Calculated properties

| Formula | Space group | System | Functional | Result |
|---|---|---|---|---|
| iridium | No. 225 | randomly distributed N interstitials, defect-to-lattice-site ratio 5.8:100 | GGA-PBEsol | typical distance from N to the nearest N 4.38 Å; typical distance from N to the nearest Ir 1.92 Å; typical distance from Ir to the nearest Ir 2.60 Å |
| TaC | Fm-3m | randomly placed N atoms on C sites, 12.0 per 100 lattice sites, or 24% of the C sites | GGA-PBEsol | typical distance from N to the nearest N 3.08 Å; typical distance from N to the nearest C 3.10 Å; typical distance from N to the nearest Ta 2.22 Å; typical distance from C to the nearest C 3.12 Å; typical distance from C to the nearest Ta 2.17 Å; typical distance from Ta to the nearest Ta 3.06 Å |
| ditantalum nitride | No. 164 | random distribution of tantalum vacancies, 12.1 defects per 100 lattice sites, i.e. 18% of the Ta sublattice | GGA-PBEsol | typical distance from N to the nearest N 2.97 Å; typical distance from N to the nearest Ta 2.07 Å; typical distance from Ta to the nearest Ta 2.89 Å |
| copper | No. 225 | randomly distributed N interstitials, defect-to-lattice-site ratio 12.0:100 | GGA-PBEsol | typical distance from N to the nearest N 2.76 Å; typical distance from N to the nearest Cu 1.86 Å; typical distance from Cu to the nearest Cu 2.48 Å |
| W | Im-3m | randomly placed interstitial N atoms, 12.0 per 100 lattice sites | GGA-PBEsol | typical distance from N to the nearest N 3.50 Å; typical distance from N to the nearest W 1.96 Å; typical distance from W to the nearest W 2.63 Å |